Ga₂Al₅P₄As₃ (space group R3m, rhombohedral) | r2SCAN | a-axis lattice constant: 3.931 Å | c: 67.38 Å
niobium molybdenum lead germanide (Nb₃Mo₃PbGe) (space group R3, rhombohedral) | r2SCAN | a-axis lattice constant: 7.268 Å | c: 8.922 Å | volumetric mass density: 10.33 g/cm³ | nearest-neighbor distance averaged over all atoms: 2.590 Å | average bond length from Ge to its 12 closest atoms: 2.859 Å
Ti₂CrCN₂ (space group I4mm, tetragonal) | r2SCAN (remark: not the ground state) | a-axis lattice constant: 3.001 Å | c: 12.64 Å
uranium lead oxide (UPbO₄) (space group Pbcm, orthorhombic) | PBEsol | a-axis lattice constant: 5.556 Å | b-axis lattice constant: 7.936 Å | c: 8.189 Å
lanthanum iridium copper phosphide (La₂Ir₄CuP₃) (space group P4̄m2, tetragonal), Sb replacing P (SbP) (5-fold site), 1 in 9 | r2SCAN | a-axis lattice constant: 4.180 Å | c: 9.956 Å | doped-site bond distance d_avg, averaged over the 5 nearest neighbours: 2.642 Å | ΔV_atom/V_atom: 2.495 %
intermetallic Au₃Cu₁₂Zn₁₀Ag₂ (space group Fmm2, orthorhombic), middle pair | r2SCAN | a-axis lattice constant: 11.42 Å | b-axis lattice constant: 11.31 Å | c: 11.23 Å | minimum distance between the two silver atoms: 3.812 Å
intermetallic MnAl₅ (space group P6̄2m, hexagonal) | r2SCAN | a-axis lattice constant: 4.661 Å | c: 4.479 Å
beta-W-type Nb₃In | PBEsol | a-axis lattice constant: 5.260 Å [observed: a = 5.303 Å (A15, high-pressure phase)]